Simulation summary

bond cleavage in (CH₃)₂NNH₂* to yield CH₃N(CH₂)NH₂* and H* on Rh(111) with an acetylacetonate adlayer of 1.9 ligands nm⁻², 1.57 nm² cell, acac: acetylacetonate by harmonic transition-state theory on RPBE//rev-vdW-DF2 (remark: the barrier may be too high, as the path starts above the reactants' lowest state; any barrier to entering the layer is left out; may be too fast, as any rise to the separated fragments isn't counted) -> log₁₀ of the reaction probability per gas-surface collision at 300 °C, without blocking by the layer -12.1
reaction Ir(MeCp)(cod)* → Ir(cyclo[C(CH2)CHCHCHCH])(cod)* + H* on Ir(111) precovered with 5.0 O per nm², 1.61 nm² cell, cod: 1,5-cyclooctadiene by harmonic transition-state theory on r2SCAN+rVV10//rev-vdW-DF2 (remark: the same calculation in rev-vdW-DF2 missed its lab check on clean surfaces' barriers; any barrier to entering the layer is left out; may be too fast, as any rise to the separated fragments isn't counted) -> log₁₀ of the reaction probability per gas-surface collision at 300 °C, without blocking by the layer 0.0
reaction Ru(cymene)(tmm)* → Ru(cyclo[C(C(CH3)2)CHCHC(CH3)CHCH])(tmm)* + H* on Ru(0001) precovered with 7.5 NH per nm², 1.59 nm² cell, cymene: p-cymene, tmm: trimethylenemethane by harmonic transition-state theory on r2SCAN+rVV10//rev-vdW-DF2 (remark: the same calculation in rev-vdW-DF2 missed its lab check on clean surfaces' barriers; the layer has a lower arrangement that the search missed; any barrier to entering the layer is left out; may be too fast, as any rise to the separated fragments isn't counted) -> log₁₀ of the reaction probability per gas-surface collision at 300 °C, without blocking by the layer -0.8
CH₃CH₂I(ads) → C₂H₅(ads) + I(ads) on Mo(110) at a F precoverage of 10.7 nm⁻², A = 1.12 nm² by harmonic transition-state theory on rev-vdW-DF2 (remark: this method missed its lab check on clean surfaces' barriers; the layer has a lower arrangement that the search missed; the layer rearranges into a higher form than its reference, and a lower one may exist; any barrier to entering the layer is left out; further bonds break past the saddle) -> log₁₀ of the reaction probability per gas-surface collision at 300 °C, without blocking by the layer 0.0
I loss from SiH₂I₂* to form SiH₂I* and I* on the Si-terminated (112) facet of tetragonal-phase WSi₂ already carrying 14.5 Si adatoms per nm², A = 1.24 nm² by harmonic transition-state theory on optB88-vdW//rev-vdW-DF2 (remark: the same calculation in rev-vdW-DF2 missed its lab check on clean surfaces' barriers; the barrier may be far too high, as the path may not begin at the reactant's lowest pose; the search may have missed a lower arrangement of the layer) -> log10 γ at 300 °C, γ = reaction probability per gas-surface collision -0.3
elementary step SiH₄* → SiH₃* + H* on the F-precovered (10.1 per nm²) Si-terminated PtSi(011) surface, axes b < a < c, A = 1.58 nm² by harmonic transition-state theory on r2SCAN+rVV10//rev-vdW-DF2 (remark: the same calculation in rev-vdW-DF2 missed its lab check on clean surfaces' barriers; the layer has a lower arrangement that the search missed; the surface itself rearranges; counts from the reactant's rearranged layer; the top may be too high, as its layer is in a higher form than the reactant's; may include a further rebuilding of the surface; the barrier may be too low, as DFT didn't follow the whole path) -> log₁₀ of the reaction probability per gas-surface collision at 300 °C, without blocking by the layer -9.3
reaction CoCp(CO)2* → Co(CO)2* + (Cp)* on Co/Si-terminated CoSi(100) precovered with 1.9 (Cp) per nm², A = 1.56 nm² by harmonic transition-state theory on r2SCAN+rVV10//rev-vdW-DF2 (remark: the same calculation in rev-vdW-DF2 missed its lab check on clean surfaces' barriers; the barrier may be far too high, as the path may not begin at the reactant's lowest pose; the energy of spin polarization is rev-vdW-DF2's; the slab's lower magnetic state isn't used; may be too fast, as any rise to the separated fragments isn't counted) -> log₁₀ of the reaction probability per gas-surface collision at 300 °C, without blocking by the layer 0.0
reaction Ni(CO)4* → Ni(CO)3* + CO* on Ni-terminated δ-Ni2Si(100) (axes b < a < c) precovered with 4.8 I per nm², A = 1.05 nm² by harmonic transition-state theory on r2SCAN+rVV10//rev-vdW-DF2 (remark: the same calculation in rev-vdW-DF2 missed its lab check on clean surfaces' barriers; the saddle has no imaginary mode on a rigid slab; the layer rearranges into a higher form than its reference, and a lower one may exist; may be too fast, as any rise to the separated fragments isn't counted) -> log₁₀ of the reaction probability per gas-surface collision at 300 °C, without blocking by the layer 0.0